First-principles data

According to HSE06 on r²SCAN geometries, a Zn atom (neighbours O at 1.94, 1.98, 2.06 and 2.17 Å; nearest metal Zn at 2.72 Å; 5.45 Å from the defect) at an O vacancy holding one H (charge 0; as H on metal; the missing O was bonded to 1 Ga and 3 Zn; nearest metals Zn at 1.7 Å, Zn at 1.9 Å, Zn at 2.3 Å, Ga at 2.7 Å and Zn at 3.3 Å) in amorphous Ga-Zn oxide (Ga:Zn = 1:2) (remark: a learned potential made the glass; this form is never the stable one in HSE06) has an integrated s spin density within the atom's PAW sphere of 0.005 electrons, a p-orbital spin population in the atom's PAW sphere of 0.004 electrons and a n_d↑ − n_d↓ in the atom's PAW sphere of 0.001 electrons.

According to LAK on r²SCAN geometries, an In atom (neighbours O at 2.06, 2.07, 2.17 and 2.21 Å; nearest metal In at 2.93 Å; 1.86 Å from the defect) with the most spin in its sphere at an O vacancy (charge +1; the missing O was bonded to 2 In and 1 Zn; nearest metals In at 1.9 Å, In at 1.9 Å, Zn at 2.9 Å, Zn at 3.4 Å and Ga at 3.6 Å) in a-InGaZnO4 (remark: a learned potential made the glass; this form is never the stable one in HSE06) has an integrated s spin density within the atom's PAW sphere of 0.079 electrons, a p-orbital spin population in the atom's PAW sphere of 0.086 electrons and a n_d↑ − n_d↓ in the atom's PAW sphere of 0.012 electrons.

According to LAK on r²SCAN geometries, a Ga atom (neighbours O at 1.88, 1.91, 1.97 and 1.98 Å; H at 1.61 Å; nearest metal Ga at 2.83 Å; 1.61 Å from the defect) at an O vacancy holding one H (charge 0; as H on metal; the missing O was bonded to 3 Ga; nearest metals Ga at 1.7 Å, Ga at 1.8 Å, Ga at 2.1 Å, Ga at 3.4 Å and Ga at 3.4 Å) in a-Ga2O3 (remark: a learned potential made the glass; this form is never the stable one in HSE06) has an integrated s spin density within the atom's PAW sphere of 0.025 electrons, a p-orbital spin population in the atom's PAW sphere of 0.028 electrons and a n_d↑ − n_d↓ in the atom's PAW sphere of 0.006 electrons.

At the LAK on r²SCAN geometries level, an In atom (neighbours O at 2.10, 2.11, 2.12, 2.16 and 2.21 Å; nearest metal Zn at 2.92 Å; 2.45 Å from the defect) at an O vacancy (charge +1; the missing O was bonded to 1 In, 2 Ga and 1 Zn; nearest metals Ga at 1.8 Å, Zn at 2.3 Å, Ga at 2.4 Å, In at 2.5 Å and Ga at 3.6 Å) in a-InGaZnO (In:Ga:Zn = 1:2:1) (remark: a learned potential made the glass; this form is never the stable one in HSE06) shows an integrated s spin density within the atom's PAW sphere of 0.002 electrons, a p-orbital spin population in the atom's PAW sphere of 0.001 electrons and a n_d↑ − n_d↓ in the atom's PAW sphere of 0.003 electrons.

At the LAK on r²SCAN geometries level, a Ga atom (neighbours O at 1.82, 1.86 and 1.86 Å; nearest metal Zn at 2.88 Å; 1.59 Å from the defect) with the most spin in its sphere at an O vacancy (charge +1; the missing O was bonded to 1 Ga and 3 Zn; nearest metals Ga at 1.6 Å, Zn at 2.0 Å, Zn at 2.1 Å, Zn at 2.3 Å and Zn at 3.3 Å) in a-InGaZnO (In:Ga:Zn = 1:1:2) (remark: a learned potential made the glass; this form is never the stable one in HSE06) shows an integrated s spin density within the atom's PAW sphere of 0.065 electrons, a p-orbital spin population in the atom's PAW sphere of 0.091 electrons and a n_d↑ − n_d↓ in the atom's PAW sphere of 0.010 electrons.

According to DFT-r2SCAN, an O atom (neighbours Ga at 1.86 Å (which has 3 O), In at 2.20 Å (6 O), In at 2.21 Å (6 O), In at 2.40 Å (6 O); 3.1 Å from the defect) at an O vacancy (charge +1; the missing O was bonded to 1 In and 2 Ga; nearest metals Ga at 1.7 Å, In at 1.9 Å, Ga at 2.6 Å, Ga at 3.3 Å and In at 3.4 Å) in non-crystalline In-Ga oxide of metal composition In:Ga = 1:1 (remark: a learned potential made the glass; this form is never the stable one in HSE06) has an integrated s spin density within the atom's PAW sphere of 0.003 electrons and a p-orbital spin population in the atom's PAW sphere of 0.035 electrons.

According to DFT-r2SCAN, an H atom (neighbours In at 1.93 Å (which has 5 O), In at 2.00 Å (5 O); nearest O at 2.54 and 2.59 Å) at an O vacancy holding one H (charge 0; as H on metal; the missing O was bonded to 3 In and 1 Zn; nearest metals In at 2.0 Å, In at 2.1 Å, Zn at 2.4 Å, Zn at 3.2 Å and Zn at 3.2 Å) in a-InGaZnO (In:Ga:Zn = 2:1:3) (remark: a learned potential made the glass; it may ionize in a larger cell; this form is never the stable one in HSE06) has an integrated s spin density within the atom's PAW sphere of 0.004 electrons.

At the HSE06 on r²SCAN geometries level, an In atom (neighbours O at 2.14, 2.16, 2.19, 2.30, 2.37 and 2.40 Å; nearest metal Zn at 3.27 Å; 4.62 Å from the defect) at an O vacancy (charge +1; the missing O was bonded to 2 In and 1 Zn; nearest metals In at 1.9 Å, In at 2.0 Å, Zn at 2.1 Å, Zn at 3.4 Å and Zn at 3.4 Å) in non-crystalline In-Zn oxide of metal composition In:Zn = 1:1 (remark: a learned potential made the glass; it may ionize in a larger cell; this form is never the stable one in HSE06) shows an integrated s spin density within the atom's PAW sphere of 0.003 electrons, a p-orbital spin population in the atom's PAW sphere of 0.001 electrons and a n_d↑ − n_d↓ in the atom's PAW sphere of 0.000 electrons.

At the LAK on r²SCAN geometries level, an In atom (neighbours O at 2.03, 2.11, 2.21 and 2.62 Å; nearest metal Ga at 3.37 Å; 1.85 Å from the defect) with the most spin in its sphere at an O vacancy (charge +1; the missing O was bonded to 2 In and 1 Ga; nearest metals In at 1.8 Å, In at 2.1 Å, Ga at 2.3 Å, In at 3.0 Å and Ga at 3.4 Å) in a-InGaZnO (In:Ga:Zn = 3:2:1) (remark: a learned potential made the glass; it may ionize in a larger cell; this form is never the stable one in HSE06) shows an integrated s spin density within the atom's PAW sphere of 0.154 electrons, a p-orbital spin population in the atom's PAW sphere of 0.096 electrons and a n_d↑ − n_d↓ in the atom's PAW sphere of -0.003 electrons.

At the DFT-r2SCAN level, an H atom (neighbours Zn at 1.82 Å (which has 4 O), In at 2.11 Å (5 O), In at 2.16 Å (5 O), In at 2.38 Å (4 O); nearest O at 2.50 and 2.54 Å) at an O vacancy holding one H (charge 0; as H on metal; the missing O was bonded to 3 In and 1 Zn; nearest metals Zn at 2.1 Å, In at 2.1 Å, In at 2.2 Å, In at 2.4 Å and In at 3.4 Å) in non-crystalline In-Zn oxide of metal composition In:Zn = 5:1 (remark: a learned potential made the glass; it may ionize in a larger cell; this form is never the stable one in HSE06) shows an integrated s spin density within the atom's PAW sphere of 0.007 electrons.

At the DFT-r2SCAN level, an H atom (neighbours Zn at 1.71 Å (which has 3 O), Ga at 1.76 Å (4 O); nearest O at 2.45 and 2.56 Å) at an O vacancy holding one H (charge 0; as H on metal; the missing O was bonded to 2 Ga and 2 Zn; nearest metals Zn at 1.7 Å, Ga at 2.1 Å, Zn at 2.4 Å, Ga at 2.5 Å and Ga at 3.5 Å) in non-crystalline Ga-Zn oxide of metal composition Ga:Zn = 2:1 (remark: a learned potential made the glass; this form is never the stable one in HSE06) shows an integrated s spin density within the atom's PAW sphere of 0.001 electrons.

At the DFT-r2SCAN level, an H atom (neighbours Zn at 1.80 Å (which has 4 O), In at 2.29 Å (5 O), In at 2.41 Å (4 O); nearest O at 2.33 and 2.47 Å) with the most spin in its sphere at an O vacancy holding two H (charge +1; as two H on metals; the missing O was bonded to 3 In and 1 Zn; nearest metals In at 2.2 Å, In at 2.2 Å, In at 2.5 Å, Zn at 2.6 Å and In at 3.3 Å) in non-crystalline In-Zn oxide of metal composition In:Zn = 2:1 (remark: a learned potential made the glass; the structure isn't a minimum in HSE06; this form is never the stable one in HSE06) shows an integrated s spin density within the atom's PAW sphere of 0.206 electrons.

According to HSE06 on r²SCAN geometries, an O atom (neighbours Zn at 1.97 Å (which has 4 O), In at 2.15 Å (4 O), In at 2.16 Å (5 O), In at 2.44 Å (6 O); 2.57 Å from the defect) at interstitial H (charge 0; as H on metal; nearest metals Zn at 1.8 Å, Zn at 1.9 Å, In at 2.0 Å, Zn at 2.4 Å and Ga at 3.2 Å) in a-InGaZnO (In:Ga:Zn = 2:1:1) (remark: a learned potential made the glass; this form is never the stable one in HSE06) has an integrated s spin density within the atom's PAW sphere of 0.003 electrons and a p-orbital spin population in the atom's PAW sphere of 0.083 electrons.

At the DFT-r2SCAN level, an In atom (neighbours O at 2.00, 2.09, 2.19, 2.22 and 2.25 Å; nearest metal Zn at 3.02 Å; 3.99 Å from the defect) at interstitial H (charge 0; as H on metal; nearest metals Zn at 1.8 Å, Zn at 1.8 Å, Zn at 2.1 Å, Zn at 2.4 Å and Ga at 3.0 Å) in a-InGaZnO (In:Ga:Zn = 1:3:6) (remark: a learned potential made the glass; the structure isn't a minimum in HSE06; this form is never the stable one in HSE06) shows an integrated s spin density within the atom's PAW sphere of -0.002 electrons, a p-orbital spin population in the atom's PAW sphere of -0.001 electrons and a n_d↑ − n_d↓ in the atom's PAW sphere of 0.001 electrons.

At the DFT-r2SCAN level, a Ga atom (neighbours O at 1.81, 1.82, 1.84 and 1.89 Å; nearest metal Zn at 2.79 Å; 4.6 Å from the defect) at an O vacancy (charge +1; the missing O was bonded to 1 In, 1 Ga and 1 Zn; nearest metals Ga at 1.7 Å, In at 2.1 Å, Zn at 2.4 Å, In at 3.5 Å and In at 3.5 Å) in a-InGaZnO (In:Ga:Zn = 1:1:4) (remark: a learned potential made the glass; it may ionize in a larger cell; this form is never the stable one in HSE06) shows an integrated s spin density within the atom's PAW sphere of 0.005 electrons, a p-orbital spin population in the atom's PAW sphere of 0.006 electrons and a n_d↑ − n_d↓ in the atom's PAW sphere of 0.002 electrons.

According to DFT-r2SCAN, an In atom (neighbours O at 2.00, 2.08, 2.08, 2.09 and 2.64 Å; nearest metal Ga at 3.10 Å; 6.16 Å from the defect) at an O vacancy (charge +1; the missing O was bonded to 3 Ga; nearest metals Ga at 1.7 Å, Ga at 2.7 Å, Ga at 2.7 Å, Ga at 3.2 Å and Ga at 3.3 Å) in non-crystalline In-Ga oxide of metal composition In:Ga = 1:5 (remark: a learned potential made the glass; this form is never the stable one in HSE06) has an integrated s spin density within the atom's PAW sphere of 0.001 electrons, a p-orbital spin population in the atom's PAW sphere of 0.000 electrons and a n_d↑ − n_d↓ in the atom's PAW sphere of 0.000 electrons.